Calculated properties

r²SCAN gives B on Ga's site next to Sc on Ga's site in wurtzite GaN (P63mc) (charge +1, Cs symmetry, local vibrational mode: the 6th highest of 8, in a phonon gap) a fractional contribution of the defect's boron atom to the kinetic energy of the mode of 0.26, a mode kinetic energy fraction on N at 1.53 Å from the defect B atom (higher value of 2 such neighbors) of 0.21, a fraction of the mode's kinetic energy on an N atom 1.53 Å from the defect's B (smaller fraction of 2 such atoms) of 0.21, a fraction of the mode's kinetic energy on one N atom 1.49 Å from the defect B atom of 0.10, a kinetic energy fraction of the mode localized on a Sc atom near the defect of 0.06 and an angle between the c axis and the displacement of the defect B atom of 87 °.
r²SCAN gives a vanadium atom occupying a silicon lattice site next to a carbon antisite on the silicon site in 4H-SiC (P6_3mc, No. 186) (4H polytype, charge 0, C1 symmetry, local vibrational mode: the 3rd highest of 6, mostly of atoms other than the defect's C, in a phonon gap) a proportion of the vibrational mode's kinetic energy localised on one carbon atom 1.63 Å from the defect's carbon of 0.21, a proportion of the vibrational mode's kinetic energy localised on one carbon atom 1.67 Å from the defect's carbon of 0.12, a proportion of the vibrational mode's kinetic energy localised on one carbon atom 1.69 Å from the defect's carbon of 0.10, a kinetic energy fraction of the mode localized on a C atom near the defect of 0.09, a proportion of the vibrational mode's kinetic energy localised on one carbon atom 1.68 Å from the defect's carbon of 0.08 and a fractional contribution of the defect's carbon atom to the kinetic energy of the mode of 0.07.
r²SCAN gives P on In's site in zinc-blende InP (F-43m) (charge 0, C3v symmetry, local vibrational mode: the highest of 6, 2-fold degenerate) a fractional contribution of the defect's phosphorus atom to the kinetic energy of the mode of 0.53, a fraction of the mode's kinetic energy on one P atom 2.26 Å from the defect P (largest among 3 such atoms) of 0.15, a fraction of the mode's kinetic energy on one P atom 2.26 Å from the defect P (2nd largest among 3 such atoms) of 0.14 and a mode kinetic energy fraction on the 3rd largest contributor of the 3 P neighbours 2.26 Å from the defect's P of 0.14.
r²SCAN predicts that C_As–As_Ga in GaAs (charge 0, C3v symmetry, local vibrational mode: the highest of 2, 2-fold degenerate) has a fractional contribution of the defect's carbon atom to the kinetic energy of the mode of 0.93.
r²SCAN predicts that O_i–Zr_Y in cubic Y2O3 (charge -1, C1 symmetry, local vibrational mode: the 3rd highest of 3, mostly of atoms other than the defect's O) (remark: may lie within the host's longitudinal optical band) has a fraction of the mode's kinetic energy on one O atom 2.64 Å from the defect O atom of 0.14, a fraction of the mode's kinetic energy on one O atom 2.50 Å from the defect O atom of 0.10, a kinetic energy fraction of the mode localized on an O atom near the defect of 0.07, a fraction of the mode's kinetic energy on one O atom 2.53 Å from the defect O atom of 0.04, a fraction of the mode's kinetic energy on one O atom 2.58 Å from the defect O atom of 0.04 and a fraction of the mode's kinetic energy on one O atom 2.71 Å from the defect O atom of 0.04.
r²SCAN predicts that Si_Hf–La_Hf in monoclinic HfO2 (P2_1/c, No. 14) (charge -1, C1 symmetry, local vibrational mode: the 3rd highest of 3) (remark: the structure may be metastable in r2SCAN; may lie within the host's longitudinal optical band) has a fraction of the mode's kinetic energy on one O atom 1.67 Å from the defect Si atom of 0.29, a fractional contribution of the defect's silicon atom to the kinetic energy of the mode of 0.24 and a fraction of the mode's kinetic energy on one O atom 1.66 Å from the defect Si atom of 0.17.
r²SCAN gives Si_La–Hf_La in hexagonal La2O3 (charge +2, at a 4-fold site of O, C1 but nearly Cs symmetry, local vibrational mode: the 2nd highest of 4 found about its light atoms) a fractional contribution of the defect's silicon atom to the kinetic energy of the mode of 0.47, a mode kinetic energy fraction on O at 1.66 Å from the defect Si atom (higher value of 2 such neighbors) of 0.28, a fraction of the mode's kinetic energy on an O atom 1.66 Å from the defect's Si (smaller fraction of 2 such atoms) of 0.23 and an angle between the c axis and the displacement of the defect Si atom of 87 °.